DFT results

| formula | system | method | remark | transition level ε(+1/-1) measured down from the CBM [eV] |
|---|---|---|---|---|
| substitutional F at the O site in a-InGaZnO with In:Ga:Zn = 2:3:1 | at an O site with original bond lengths of 1.86 and 1.87 Å (Ga–O) and 2.30 Å (In–O) | r2SCAN | a learned potential made the glass; not checked against measurements; one site in one model | -0.76 |